Computed values

Crystal	Symmetry	Case	Functional	Remark	Result
Y4CTe2	C2/m	-	r2SCAN+rVV10	-	resistivity × MFP, worst axis 103 ×10⁻¹⁶ Ω m²
BaP10	Cmc21	-	HSE06 + spin-orbit coupling	-	Seebeck coefficient S (undoped, DOS scattering, 900 K) 138 μV/K
BiCrIrO6	P42nm	-	r2SCAN+U	-	Bi quadrupolar asymmetry parameter η_Q 0.13
KHgScF6	P-31c	-	r2SCAN	-	zz component of the Hg electric-field-gradient tensor in its principal axis system 12.7 ×10²¹ V/m²; Hg quadrupolar asymmetry parameter η_Q 0.00
LaPt2Au4	I4/mmm	gold-197 Mössbauer spectra	r2SCAN	-	quadrupolar splitting for Au 2.91 mm/s; zz component of the Au electric-field-gradient tensor in its principal axis system 23.9 ×10²¹ V/m²; Au quadrupolar asymmetry parameter η_Q 0.97
NbMo3Fe8	P3m1	-	r2SCAN + spin-orbit coupling	-	magnetic anisotropy constant K -0.24 MJ/m³; magnetic anisotropy energy (MAE) -0.030 meV per magnetic atom
chalcopyrite ZnGeAs2	-	arsenic on the germanium site (As_Ge)	HSE06	-	transition level ε(+/0) measured from the VBM 0.91 eV; transition level ε(+/0) measured down from the CBM 0.12 eV
MnNi2CuN	P4/mmm	-	r2SCAN + spin-orbit coupling	-	Mn orbital moment for magnetization along the c axis 0.009 μB; local orbital moment on Mn for spin quantisation along the a axis 0.007 μB
Zr5CoPb3	P63/mcm	-	r2SCAN + spin-orbit coupling	-	Pb orbital moment for magnetization along the c axis 0.004 μB; local orbital moment on Pb for spin quantisation along the a axis 0.006 μB
HfSiS(001)/Cu3VS4(100)	-	-	r2SCAN+rVV10	-	potential step due to the interface dipole -1.11 eV
VNiRhIr	Pmmm	-	r2SCAN + spin-orbit coupling	-	local orbital moment on Rh for spin quantisation along the a axis 0.030 μB; local orbital moment on Ir for spin quantisation along the a axis 0.035 μB
V5Sb4	I4/m	-	r2SCAN + spin-orbit coupling	-	Sb orbital moment for magnetization along the c axis 0.004 μB; local orbital moment on Sb for spin quantisation along the a axis 0.001 μB
Ta2VRu	Fm-3m	-	r2SCAN	-	spin stiffness D 1170 meV Å²; A_ex 6.3 pJ/m
α-quartz BeF2	P3121	at 300 K	r2SCAN	-	lattice thermal conductivity 3.8 W/(m·K); κ_lat without phonon-isotope scattering 3.8 W/(m·K); phonon thermal conductivity for a grain size of 100 nm 3.3 W/(m·K); phononic thermal diffusivity 1.5 mm²/s; anharmonic phonon linewidth as a percentage of phonon frequency (weighted by heat capacity) 2.6
PdCu5Au2	I4/mmm	gold-197 Mössbauer spectra	r2SCAN	-	quadrupolar splitting for Au -1.14 mm/s; zz component of the Au electric-field-gradient tensor in its principal axis system -10.2 ×10²¹ V/m²; Au quadrupolar asymmetry parameter η_Q 0.57
c-Si	-	indium at a substitutional site next to tin at a substitutional site (In_Si–Sn_Si)	HSE06	-	net spin moment at charge 0 1 μB; net spin moment at charge -1 0 μB
rhombohedral LaAlO3	R-3c	calcium at the lanthanum position next to strontium at the lanthanum position (Ca_La–Sr_La)	HSE06	the host may rearrange around Ca_La–Sr_La(+1); a lower state of Ca_La–Sr_La(+1) may be missing	net spin moment at charge +1 1 μB
CoNi3	I4/mmm	-	r2SCAN + spin-orbit coupling	-	magnetic anisotropy constant K 0.78 MJ/m³; magnetic anisotropy energy (MAE) 0.051 meV per magnetic atom; μ₀H_a 1.8 T; hardness parameter κ 0.90; upper limit of the energy product 239 kJ/m³
La2Ag2Zn	C2/m	-	r2SCAN	-	zz component of the Zn electric-field-gradient tensor in its principal axis system 4.24 ×10²¹ V/m²; Zn quadrupolar asymmetry parameter η_Q 0.32; modulus of the zinc nuclear quadrupole coupling e²Qq/h 12.5 MHz; highest zero-field quadrupole resonance frequency of the Zn nuclei 3.68 MHz
FrIrF6	C2/m	193Ir Mössbauer spectrum	r2SCAN	-	quadrupolar splitting for Ir 7.03 mm/s; zz component of the Ir electric-field-gradient tensor in its principal axis system 45.5 ×10²¹ V/m²; Ir quadrupolar asymmetry parameter η_Q 0.08
Cu2Au2Ga	C2/c	197Au Mössbauer spectrum	r2SCAN	-	quadrupolar splitting for Au -1.32 mm/s; zz component of the Au electric-field-gradient tensor in its principal axis system -11.9 ×10²¹ V/m²; Au quadrupolar asymmetry parameter η_Q 0.55
Na(O2)F2	P-1	-	r2SCAN+rVV10 shifted to the HSE06 gap	-	index of refraction at 589 nm 3.10
4H-SnS2	-	niobium at the tin position (Nb_Sn)	r2SCAN+rVV10 with HSE06 band edges	-	number of unpaired electrons (q = -1) 2
Sr2HfSnO6	P21/c	holes	HSE06 + spin-orbit coupling	-	maximum power factor per unit relaxation time (PF/τ) at room temperature 25 ×10¹⁰ W/(m K² s); maximum power factor per unit relaxation time (PF/τ) at 600 K 38 ×10¹⁰ W/(m K² s); maximum power factor per unit relaxation time (PF/τ) at 900 K 43 ×10¹⁰ W/(m K² s)
Ba5Sb3	P63/mcm	-	r2SCAN+rVV10	-	nearest-neighbour Ba–Sb distance 3.45 Å
ordered Hf0.75Zr0.25O2	I-42m	nitrogen at the oxygen position (N_O), 8i site at (0.25, 0.25, 0.1), under the growth conditions most favorable for the defect	r2SCAN with HSE06 band edges	further charges may be stable	formation energy (charge +3, Fermi level at VBM) -4.25 eV; formation energy (charge +2, Fermi level at VBM) -2.27 eV; formation energy (charge +1, Fermi level at VBM) -0.40 eV; formation energy (charge 0, Fermi level at VBM) 2.68 eV; formation energy (charge -1, Fermi level at VBM) 4.26 eV
ZnInGaO4	R3m	rhenium at the zinc position (Re_Zn)	r2SCAN with HSE06 band edges	-	zero-phonon line (ZPL) for electron capture at q = +4 1.75 eV; structural relaxation energy after a defect of charge +4 captures an electron 0.91 eV; mean phonon energy ħω for electron capture at q = +4 82 meV; luminescence peak if a centre of charge +4 captures an electron radiatively 0.84 eV; luminescence band width at room temperature for capture of an electron by the defect with charge +4 0.67 eV
CuPt-ordered Ga0.5Al0.5As	-	native aluminum interstitial (Al_i), under the most favorable growth conditions for the defect	r2SCAN with HSE06 band edges	-	formation energy (E_F = E_g/2) 2.53 eV
AlO0.6N0.6/single-layer WSe2 gate stack	-	-	r2SCAN with hybrid band edges	a learned potential made the glass; this method failed its lab check	valence band step from the insulator to the semiconductor 2.036 eV
TiNbAuGa	Pmmm	gold-197 Mössbauer spectra	r2SCAN	-	quadrupolar splitting for Au -2.86 mm/s; zz component of the Au electric-field-gradient tensor in its principal axis system -24.4 ×10²¹ V/m²; Au quadrupolar asymmetry parameter η_Q 0.81
Sc2IrPt3Sn4	P-4m2	iridium-193 Mössbauer spectra	r2SCAN	-	quadrupolar splitting for Ir -1.95 mm/s; zz component of the Ir electric-field-gradient tensor in its principal axis system -12.6 ×10²¹ V/m²; Ir quadrupolar asymmetry parameter η_Q 0.00
MnCoRhGa	F-43m	-	r2SCAN + spin-orbit coupling	-	magnetic anisotropy constant K -0.64 MJ/m³; magnetic anisotropy energy (MAE) -0.10 meV per magnetic atom